* orthorhombic BaSrLa2Pt8 intermetallic in Immm, constrained to the BaSrLa2Au8 lattice: HSE06 calculated band-gap energy 0.00 eV
* tetragonal Zr2MoAu intermetallic in P4/mmm, applied [100]–[001] shear of +1.5%: PET-MAD-S 1.6 (machine-learned potential) lowest optical-branch frequency at the BZ center (negative for an imaginary mode) 93.78 cm-1
* monoclinic Fe5Rh intermetallic in C2/m: PBEsol net magnetization 2.21 μB per atom
* cubic iridium germanide (IrGe2) in Fm-3m: MS-PBEl N(E) within ~0.2 eV of EF 0.405 states/eV per atom, mean magnitude of the group velocity on the Fermi surface 7.324 10⁵ m/s